Simulation summary

Crystal & Space group & Case & Theory & Remark & Result \\
\hline
CaGa & Cmcm & (100) surface, 3.9 Å film & DFT-PBEsol & - & N(E) within ~0.2 eV of E$_{F}$ 0.505 states/eV per atom \\
TiSiO4 & P21 & (001) surface, 4.8 Å film & DFT-PBEsol & - & computed minimum direct band gap 1.053 eV \\
anti-ReO3 Cu$_{3}$N & - & F$_{i}^{0}$, 32-atom supercell, Cu-rich conditions & DFT (r2SCAN) & - & E$_{f}$ -2.38 eV \\
ordered SnS$_{1.5}$Se$_{0.5}$ & P2/m & Bi$_{Se}$, 1 out of 4 & B3LYP & doubtful: the moment doesn't fit the electron count, so bands are partly filled on this k-mesh & computed HOMO-LUMO energy gap ΔE$_{HL}$ 0.000 eV; net μ$_{spin}$ per cell 0.503 Bohr magnetons; largest single-site spin moment (m$_{max}$) 0.226 Bohr magnetons \\
RbNaTiF6 & F-43m & (110) surface, 12.0 Å film & PET-OMAD-S (machine-learned potential) & - & surface energy 0.29 J/m^2 \\
In3PSb2 & P3m1 & neutral Sb vacancy (site 1 of 2), 24-atom cell, from the pure elements & DFT-PBE & - & E$_{f}$ 1.92 eV \\
CaBe2Ge2-type LaIr$_{2}$Si$_{2}$ & - & (100) face, 8.4 Å thick layer & DFT (LDA) & - & vacuum work function 4.27 eV \\
ordered In$_{0.25}$Ga$_{0.75}$P$_{0.75}$Sb$_{0.125}$As$_{0.125}$ & P1 & - & DFT-PBEsol & - & m$_{e}$* 0.07 m_0 \\